We ran LDA+SOC on a 2D slab of SnReS$_2$Se$_2$ (remark: doubtful) and found that its work function is 5.40 eV.

When a 2D slab of ZnSiS$_3$ (using the CdSiS$_3$ cell parameters) is calculated with DFT-PBE (remark: doubtful), the work function is 5.28 eV.

When a sheet of Pd5AlI2 (-1.5% uniaxial strain in its plane, at right angles to a shortest lattice vector) is calculated with DFT-PBEsol, the work function is 4.32 eV.

When a 2D slab of Pt$_3$Te$_2$ (in-plane strain: -2%, biaxial) is calculated with revPBE, the work function is 3.64 eV.

We ran PBE+rVV10L on a sheet of Ta2SiSe2 and found that its work function is 4.77 eV.

When a 2D slab of ScSbSe$_2$Te$_2$ is calculated with DFT-PBE, the work function is 5.53 eV.

When a 2D slab of Hf$_3$S$_2$Se$_2$Te$_2$ is calculated with DFT (r2SCAN), the work function is 4.85 eV.

When a 2D slab of SnZrSe$_2$Te$_2$ is calculated with MS2 (remark: doubtful), the work function is 5.47 eV.

When a 2D slab of GaAs is calculated with DFT-PBE (remark: doubtful), the work function is 5.24 eV.

When a 2D slab of SnGaSbTe$_4$ is calculated with DFT (r2SCAN) (remark: doubtful), the work function is 4.70 eV.

We ran DFT-PBEsol on a 2D slab of TaS$_2$ (in-plane strain: +1%, biaxial) and found that its work function is 6.00 eV.

When a 2D slab of MoSnSe$_4$ is calculated with DFT-PBEsol, the work function is 5.19 eV.

We ran DFT-PBE on a 2D slab of SnMoS$_4$ (in-plane strain: -1%, biaxial) and found that its work function is 5.91 eV.

We ran DFT-PBE on a sheet of GeSb2Se4 (+2% uniaxial strain in its plane, at right angles to a shortest lattice vector) (remark: doubtful) and found that its work function is 4.88 eV.

We ran DFT (r2SCAN) on a 2D slab of NbSe$_2$ (in-plane strain: +2.4%, biaxial) and found that its work function is 5.76 eV.

When a 2D slab of MoReS$_4$ is calculated with DFT (r2SCAN), the work function is 4.52 eV.

When a sheet of NbWSe4 (+0.5% biaxial strain in its plane) is calculated with DFT (r2SCAN), the work function is 5.50 eV.

When a 2D slab of MnNiSSe is calculated with DFT-PBEsol (remark: doubtful), the work function is 4.15 eV.

We ran DFT-PBE on a 2D slab of W$_2$MoReSeS$_7$ (remark: doubtful) and found that its work function is 3.86 eV.

When a 2D slab of TiSn$_2$S$_3$Se$_3$ (uniaxial strain ε$_{xx}$ = -1%, x ∥ shortest lattice vector) is calculated with DFT-PBEsol (remark: doubtful), the work function is 5.87 eV.

We ran DFT-PBEsol on a 2D slab of AlVTe$_4$ (in-plane strain: -0.8%, biaxial) and found that its work function is 4.86 eV.

We ran DFT-PBE on a 2D slab of TiSSe (remark: doubtful) and found that its work function is 5.45 eV.

When a 2D slab of TiSnSSe$_3$ is calculated with DFT (LDA) (remark: doubtful), the work function is 5.84 eV.

We ran DFT-PBE on a 2D slab of Sn$_2$VSe$_6$ and found that its work function is 5.62 eV.

We ran DFT-PBEsol on a sheet of HfPtS2Te2 (+0.75% uniaxial strain along a shortest lattice vector) and found that its work function is 4.65 eV.

When a 2D slab of HfVS$_4$ (uniaxial strain ε$_{yy}$ = +1.6%, y in-plane and ⊥ shortest lattice vector) is calculated with DFT-PBE, the work function is 5.96 eV.

We ran DFT (r2SCAN) on a 2D slab of V$_2$MoReS$_8$ (uniaxial strain ε$_{yy}$ = +1.5%, y in-plane and ⊥ shortest lattice vector) and found that its work function is 5.90 eV.

We ran DFT-PBEsol on a sheet of TiTe2 and found that its work function is 4.82 eV.

When a 2D slab of PbGeS$_2$Se$_2$ (in-plane strain: +2.4%, biaxial) is calculated with DFT (LDA), the work function is 6.29 eV.

When a 2D slab of Ti$_3$S$_5$Te is calculated with PBE+SOC (remark: doubtful), the work function is 5.18 eV.

When a sheet of TaIrTe4 is calculated with DFT-PBEsol, the work function is 4.41 eV.

We ran DFT-PBE on a 2D slab of WSeTe (uniaxial strain ε$_{xx}$ = +3%, x ∥ shortest lattice vector) and found that its work function is 4.68 eV.